(101)-oriented kesterite AZTS surface
functional: r2SCAN
specific surface energy: 0.40 J/m^2

(221)-oriented Cu3Au-type Ni3In surface
functional: r2SCAN
specific surface energy: 1.64 J/m^2

GeSb12O20 [I23], (310) surface
functional: r2SCAN
specific surface energy: 0.38 J/m^2

(11-20)-oriented rhombohedral BiSbTe3 surface [R3m, rhombohedral]
functional: r2SCAN+rVV10
specific surface energy: 0.47 J/m^2

In2Sn [C2/m], (11-1) surface
functional: r2SCAN+rVV10
specific surface energy: 0.50 J/m^2

(12-32)-oriented rhombohedral In3CrF6 surface [R-3, rhombohedral]
functional: r2SCAN
specific surface energy: 0.18 J/m^2

(310)-oriented zircon-type lutetium vanadate surface [I4_1/amd, tetragonal]
functional: r2SCAN+rVV10
specific surface energy: 1.03 J/m^2

(111)-oriented orthorhombic HgAuSeF surface [Pmma, orthorhombic]
functional: r2SCAN
remark: perhaps lowered by a distortion
specific surface energy: 0.12 J/m^2

InSbS2 [R-3m], (01-15) surface
functional: r2SCAN+rVV10
remark: perhaps lowered by a distortion
specific surface energy: 0.28 J/m^2

Ba2TbWO6 [Fm-3m], (100) surface
functional: r2SCAN
specific surface energy: 1.11 J/m^2

Mn3Ga2Al [P4/mmm], (110) surface
functional: r2SCAN
specific surface energy: 1.46 J/m^2

CdIn3Sb3Te [R3m], (11-20) surface
functional: r2SCAN+rVV10
specific surface energy: 0.48 J/m^2

(10-17)-oriented rhombohedral Zn2ScSbO6 surface [R3, rhombohedral]
functional: r2SCAN
specific surface energy: 1.50 J/m^2

LiMg3Ga3 [Cmcm], (113) surface
functional: r2SCAN
specific surface energy: 0.69 J/m^2

V8Sn [R-3], (11-23) surface
functional: PBEsol
specific surface energy: 2.49 J/m^2

HgCr2O4 [Fd-3m], (210) surface
functional: r2SCAN
specific surface energy: 1.44 J/m^2